First-principles data

ωB97X-D3(BJ) run on gaseous FeH2(CO)2, name: dicarbonyldihydridoiron finished: iron–hydrogen distance (centre to ligand) = 1.583 angstrom, iron–carbon distance (centre to ligand) = 1.837 angstrom, ∠C–Fe–C = 180 degrees, bond angle ∠(C–Fe–H) = 90 degrees, ∠H–Fe–H = 180 degrees